According to r²SCAN+rVV10, Pt(MeCp)Me3 adsorbed on GaN(0001), with OH on three in four of the top Ga atoms and H2O on the rest (coverage 0.95 per nm², intact) (remark: the slab has an unscreened polarization field; the surface is metastable, as it has a lower form) has an E_def(surface) of 0.04 eV, a molecular deformation energy on adsorption of 0.01 eV, an interaction energy of the deformed adsorbate and surface of -0.69 eV and an E_ads,nl (nonlocal dispersion part of the adsorption energy) of -0.45 eV.
At the r²SCAN level, V_O + N near the Al2SiO5/GaN(0001) interface (0.8 Å into the amorphous Al2SiO5 from interface 1, the Ga face, (0001), of GaN against Al2SiO5) (remark: one site in one model; a lower structure may be missing; not checked against measurements) shows a binding energy with respect to atomic N (positive = exothermic binding), q = +2 → +2 of 2.40 eV, an Eb vs. free N atom (EF = EV of GaN, positive when bound) of 2.40 eV and a N binding energy relative to the gas-phase atom (positive when bound, EF midway between the VBM and CBM of GaN) of 3.50 eV.
According to optB88-vdW//rev-vdW-DF2, the reaction Mo(N(CH3)2)4(g) + 2 CH3CH2I(g) → Mo(s) + HN(CH3)2(g) + 2 CH2CHI(g) + 2 C2H6(g) + 2 CH2NH(g) + NH3(g) (remark: this method missed its lab check, putting depositions too far uphill) has a ΔE_rxn (electronic) of 2.39 eV, a reaction free energy at 200 °C with each gas at 1 bar of -1.63 eV, a reaction free energy at 300 °C with each gas at 1 bar of -2.41 eV and a reaction free energy at 400 °C with each gas at 1 bar of -3.16 eV.
According to HSE06-D3(BJ)//r²SCAN+rVV10 with a CCSD(T) cluster correction, the etch step (*C)3Si• + ClF3(g) → (*C)3SiF + ClF2(g) (the dangling bond taking F from ClF3) on H-terminated 4H-SiC(0001) (one H per surface Si atom) (0.98 nm² cell) (remark: not checked against measurements; a state is metallic, and so sensitive to the k-mesh; its electronic state is in doubt; on the hexagonally stacked one of this polytype's two terraces) has a ΔE_rxn from isolated reactants to adsorbed products (before desorption) of -4.83 eV.
According to optB88-vdW//rev-vdW-DF2, the reaction Ni(CH2CHCH2)* → Ni* + CH2CHCH2* on Al-terminated Ni2Al3(10-11) (remark: this method puts whole depositions too far uphill) has a reaction energy at infinite separation of the adsorbed species of -0.05 eV.
According to r²SCAN, chlorine at an interstitial site in zirconium diboride (ZrB2) (P6/mmm) (most stable site, Cl next to 2 B) has a shortest Cl-B interatomic distance of 1.67 Å and a distance between the Cl atom and the closest B site of the perfect lattice of 1.07 Å.
According to PBEsol on HSE06 geometries, an indium–calcium defect pair (In_Ga–Ca_Ga) in monoclinic gallium oxide (charge 0, spin 1/2, on the Ga site with 6 O at a mean 2.00 Å and the Ga site with 6 O at a mean 2.00 Å, about C1 symmetry, nucleus: Ca with 6 O at 2.14 to 2.32 Å, part of the defect, 2.32 Å from the atom with the most spin) has a quadrupole coupling constant e²qQ/h of ⁴³Ca of -3.49 MHz and a ∫(ρ↑ − ρ↓) dV over the atom's Voronoi cell of -0.003 electrons.
At the HSE06 on r²SCAN geometries level, a Zn atom (bonded to 3 O and 1 H; to 4 O without the defect; 2.06 Å from the defect) at an O vacancy holding one H (charge +1; as H on metal; the missing O was bonded to 2 Ga and 1 Zn; nearest metals Ga at 1.8 Å, Zn at 2.1 Å, Ga at 2.7 Å, Ga at 3.6 Å and Ga at 3.6 Å) in amorphous Ga-Zn-O with Ga:Zn = 2:1 (remark: such values missed their lab check; a learned potential made the glass) shows a QCC C_Q for Zn-67 of 39.9 MHz.
At the rev-vdW-DF2//r²SCAN+rVV10 level, the reaction GeH3C4H9(g) → GeH2C4H9* + H* (dissociative adsorption; GeH2C4H9 goes to the Si adatom and H to the Si rest atom) at an adatom and the nearest rest atom (bare Si and bare Si) on clean Si(111)-2x2, adatom model (1.54 nm² cell) (remark: r2SCAN+rVV10 missed its lab check on barriers; a barrierless path may exist; a lower path may exist) shows an activation barrier relative to the adsorbed state of 0.72 eV, an apparent barrier referenced to separated reactants of 0.19 eV, an activation energy for the back reaction of 2.20 eV and a max(Ej − Ei) over all states i and later states j of the reaction path of 0.72 eV.
According to r²SCAN+rVV10, the band of the antisymmetric deformation of CH3 bonded to Ga (4 modes per cell) at the reacting site before the step O-GaMe2* + H2O → O-GaMe(OH)* + CH4 (earlier: GaMe3 binds at O-H and loses Me as CH4) on a-InGaZnO4 with 6.9 surface OH sites per nm² (1.2 nm² cell) (remark: such values missed their lab check in r2SCAN+rVV10; one small patch, and a learned potential made the glass) has a harmonic vibrational frequency of the band's lowest mode of 1437 1/cm and a max. harmonic freq. in the band of 1448 1/cm.
At the PBEsol on r²SCAN+rVV10 geometries level, a shorted metal-ferroelectric-metal structure of Pca2_1 ZrO2(001) with Mo(110) as top and bottom electrodes (8 cation planes thick, bcc Mo strained to fit the film, abrupt single-domain model, polarization counted from cubic fluorite, with 1/2 N added for each outermost cation at its top interface, polarized toward the top interface) (remark: the same calculation in HSE06 missed its lab check) shows a Schottky barrier for electrons ΦBn (P away from the contact) of 1.14 eV, an electron barrier Φe at the interface with positive bound polarization charge of 0.70 eV, an EF − EV at the interface that the polarisation points away from of 2.72 eV and a hole Schottky barrier height with polarization pointing toward the interface of 3.17 eV.
According to LAK on r²SCAN geometries, an H atom (neighbours Zn at 1.66 Å (which has 3 O), Zn at 1.68 Å (3 O); nearest O at 2.56 and 2.59 Å) at interstitial H (charge -1; as H on metal; nearest metals Zn at 1.7 Å, Zn at 1.7 Å, Zn at 2.6 Å, In at 2.6 Å and In at 3.3 Å) in amorphous In-Zn-O with In:Zn = 1:5 (remark: such values missed their lab check, which had only other elements; a learned potential made the glass; usually not the lowest form at this charge) has a C_Q(²H) of -0.046 MHz and an EFG asymmetry parameter η of 0.53.
According to LAK with a full core hole on r²SCAN geometries, an O atom (neighbours Ga at 1.81 Å (which has 4 O), Ga at 1.84 Å (4 O), In at 2.25 Å (6 O)) in amorphous In-Ga-O with In:Ga = 1:5 (defect-free, quenched sample 8, 1 eV broadening, energy scale calibrated to ZnO's measured peak) (remark: not checked against measurements; a learned potential made the glass) has an O K-edge XAS cross section at the maximum of the sole peak of 1.10 Mb.
At the r²SCAN-D4/SMD//B3LYP-D4 with no outer waters and a literature proton hydration energy level, the dissociation of [Sr(C6H5O7)(H2O)5]⁻ into [Sr(C6H5O7)(OH)(H2O)4]²⁻ and H⁺ in water (ligand, in any protonation state: citrate) (remark: the same calculation in ωB97M-V/SMD missed its lab check; the method's mean absolute error on like measurements is 4.0 log units) shows an acid ionization constant (pK_a) at 25 °C of 17.5.
According to HSE06, a titanium–aluminum defect pair (Ti_Hf–Al_Hf) in monoclinic hafnium oxide (P2_1/c) (charge 0, spin 1/2, about C1 symmetry, nucleus: O with 1 Al at 2.10 Å, 1 Ti at 2.24 Å and 1 Hf at 2.26 Å, with the most spin) (remark: a lower, rearranged state exists) has an a_iso(¹⁷O) of -50.3 MHz, a ¹⁷O anisotropic hfi parameter (A∥ − a)/2 of -129 MHz, an e²qQ/h for ¹⁷O of -14.4 MHz, an EFG asymmetry parameter η of 0.21, a ∫(ρ↑ − ρ↓) dV over the atom's Voronoi cell of 0.892 electrons and a l = 0 projected spin population in the atom's PAW sphere of 0.013 electrons.
At the ωB97X-D3(BJ) level, gaseous Sc(NH2)(NEtMe)2⁺ (doublet, rearranged, cation of: amidobis(ethylmethylamido)scandium) shows a Hirshfeld charge on Sc of 0.62 e and a Hirshfeld spin population ρ_spin(Sc) of 0.02.
According to RPBE-D3//r²SCAN+rVV10, B2H6 adsorbed at the bare (110) facet of GaAs (coverage 0.74 per nm², intact) (remark: the same calculation in r2SCAN+rVV10 missed its lab check) has a ΔE_ads (negative means binding) of -0.26 eV.
According to harmonic transition-state theory on r²SCAN+rVV10//rev-vdW-DF2, the reaction Ru(C2H5)Cp(CO)2* → Ru(cyclo[CCHCHCHCH])(C2H5)(CO)2* + H* on Ru(0001) precovered with 5.0 O per nm² (1.59 nm² cell) (remark: the same calculation in rev-vdW-DF2 missed its lab check on clean surfaces' barriers; may be too fast, as any rise to the separated fragments isn't counted) has a log10(kf/s⁻¹) at 200 °C of 8.7, a log10(kf/s⁻¹) at 300 °C of 9.3 and a log10(kf/s⁻¹) at 400 °C of 9.7.
At the LAK on r²SCAN geometries level, an O atom (bonded to 3 In; to 4 In without the defect; 2.51 Å from the defect) at an O vacancy holding two H (charge +2; as one H on metal and a hydroxyl; the missing O was bonded to 4 In; nearest metals In at 2.0 Å, In at 2.3 Å, In at 2.4 Å, In at 2.9 Å and In at 4.0 Å) in amorphous In2O3 (remark: such values missed their lab check; a learned potential made the glass) shows a ¹⁷O quadrupole coupling C_Q (eQV_zz/h) of 4.54 MHz.
According to r²SCAN, a Zn atom (bonded to 3 O; to 4 O without the defect; 1.61 Å from the defect) at an O vacancy (charge 0; the missing O was bonded to 2 In and 2 Zn; nearest metals Zn at 1.6 Å, Zn at 1.8 Å, In at 1.8 Å, In at 2.5 Å and Zn at 3.7 Å) in amorphous In-Ga-Zn oxide (In:Ga:Zn = 3:1:1) (remark: not checked against measurements; a learned potential made the glass; with the core hole its sign may differ) has a Zn 1s XPS binding energy shift (initial-state approximation) referenced to the mean of all Zn sites in the defect-free film of 0.69 eV and a Zn 1s binding energy shift in the initial-state approximation, relative to the same atom without the defect of 0.80 eV.
According to PBEsol on HSE06 geometries, B on Mg's site next to Na on Mg's site in MgO (Fm-3m) (charge +1, spin 1/2, about C1 symmetry, nucleus: Mg with 6 O at 2.02 to 2.15 Å, 2.02 Å from the atom with the most spin) (remark: the sign means little, as η is near 1) has a CQ(²⁵Mg) of -4.59 MHz.
According to binary-encounter-Bethe (BEB) theory on G0W0 levels//ωB97X-D3(BJ), gaseous V(SH) (name: (sulfanyl)vanadium) (remark: not checked against measurements) has a total electron ionization cross section at 8 eV of 0.115 Å², a total electron ionization cross section at 10 eV of 0.833 Å², a total electron ionization cross section at 12 eV of 2.02 Å², a total electron ionization cross section at 15 eV of 3.71 Å², a total electron ionization cross section at 20 eV of 5.85 Å² and a total electron ionization cross section at 30 eV of 8.32 Å².
According to rev-vdW-DF2//r²SCAN+rVV10, the removal of one surface atom as CCl(g) on diamond(111), with one H on each top C atom, after adsorbing 1.1 HCl per nm² (0.88 nm² cell) (remark: not checked against measurements; a rebuilt layer, which a real surface needn't reach; an upper bound) has a minimum removal energy over the sites sampled, any ligands coming from the surface of 10.01 eV.
According to LC-ωPBE-D3(BJ)/SMD//B3LYP-D4, B–N bond breaking in the BN model cluster B(NH2)(OH)–NHB(NH2)2 by HF in water (3 further explicit waters, etchant at 1 mol/L, associative path) (remark: this method missed its lab check) has a relative Gibbs energy of the pre-reactive complex (25 °C, separated reactants as zero) of 8.6 kJ/mol, a ΔG‡(TS1) vs. separated reactants (B–F formation, 25 °C) of 36.7 kJ/mol, a Gibbs free energy at 25 °C of adduct intermediate Int1 referenced to the infinitely separated reactants of -15.4 kJ/mol, a Gibbs energy ΔG of the 2nd intermediate (addition complex) relative to the infinitely separated reactants at 25 °C of 7.7 kJ/mol, a Gibbs energy ΔG at 25 °C of the third intermediate (an adduct) referenced to infinitely separated reactants of -1.3 kJ/mol and a ΔG(TS4) vs. separated reactants (B–N cleavage, 25 °C) of 27.9 kJ/mol.